Simulation summary

DFT (PBE) predicts that Rb2NaRhCl6 in #225 has a net magnetization of 0.00 μ_B/atom.
DFT (PBE) predicts that KB2F7 in #5 has a net magnetization of 0.00 μ_B/atom.
When CaGeO3 (perovskite, Pnma) is measured, the density is 5.17 g/cm³. r2SCAN meta-GGA predicts that calcium metagermanate in #15 has a density ρ of 3.98 g/cm³, an energy relative to competing phases of 14 meV/atom and a cohesive energy (E_coh) of 5.42 eV atom⁻¹.
r2SCAN+U gives FeHfO3 in #62 an E_form of -2.76 eV atom⁻¹.